(110) face of GaAs whose topmost Ga atoms each carry one OH and whose topmost As atoms each carry one H, those unreacted O-H bonds that were held in place (2 per cell) around the step O-H* + SiMe3(NMe2) → O-SiMe3* + HNMe2, 1.4 nm² cell
functional: finite-field PBEsol
remark: not checked against measurements; each bond is taken as a local mode
total integrated IR intensity of their stretching bands before the step (out-of-plane polarization): 18 km/mol

hydroxylated (101) face of α-cristobalite SiO2 with 4.9 OH nm⁻² present as single silanols, those unreacted O-H bonds that were held in place (5 per cell) around the step O-H* + Hf(MeCp)2Me(OMe) → O-Hf(MeCp)Me(OMe)* + MeCpH, 1.6 nm² cell
functional: finite-field PBEsol
remark: not checked against measurements; the product may have lower forms; each bond is taken as a local mode
total IR intensity of their stretching modes after the reaction step (electric field normal to the surface): 37 km/mol

Si0.5Ge0.5(100) in which the dimer Si carries OH and the dimer Ge carries H, alternating sides along the row, those unreacted Ge-H bonds that were held in place (2 per cell) around the step O-H* + SiMe3(NMe2) → O-SiMe3* + HNMe2, 1.2 nm² cell
functional: finite-field PBEsol
remark: not checked against measurements; one random arrangement of the alloy; the product may have lower forms; each bond is taken as a local mode
total IR intensity of their stretching modes after the reaction step (electric field normal to the surface): 54 km/mol

otherwise H-passivated Si(001)-(2×1) surface, those unreacted Si-H bonds that were held in place (14 per cell) around the step Cl* + H* → HCl(g) (with one atom from each of two neighbouring top atoms that aren't dimerised (SiH-Cl and GeH-H); each site atom also has an outer H), 2.4 nm² cell
functional: finite-field PBEsol
remark: not checked against measurements; each bond is taken as a local mode
total integrated IR intensity of their stretching bands before the step (out-of-plane polarization): 165 km/mol

β-Si3N4(0001) covered with NH2 (6.0 nm⁻²) and NH (6.0 nm⁻²), those unreacted N-H bonds that were held in place (16 per cell) around the step N-HfCl3* + NH3 → N-HfCl2(NH2)* + HCl (earlier: HfCl4 binds at N-H and loses Cl as HCl), 1.5 nm² cell
functional: finite-field PBEsol
remark: not checked against measurements; each bond is taken as a local mode
total integrated IR intensity of their stretching bands before the step (out-of-plane polarization): 112 km/mol

hydroxylated hexagonal La2O3(0001), with 10.0 OH per nm², those unreacted O-H bonds that were held in place (10 per cell) around the step O-H* + SiMe3(NMe2) → O-SiMe3* + HNMe2, 1.2 nm² cell
functional: finite-field PBEsol
remark: not checked against measurements; one of several forms of this termination; each bond is taken as a local mode
total integrated IR intensity of their stretching bands before the step (out-of-plane polarization): 68 km/mol

Ge(100)-(2×1), with one OH and one H on each dimer, and every OH on the same side of the row, those unreacted O-H bonds that were held in place (1 per cell) around the step O-H* + MoO2Cl2 → O-MoO2Cl* + HCl, 1.3 nm² cell
functional: finite-field PBEsol
remark: not checked against measurements; each bond is taken as a local mode
total integrated IR intensity of their stretching bands before the step (out-of-plane polarization): 14 km/mol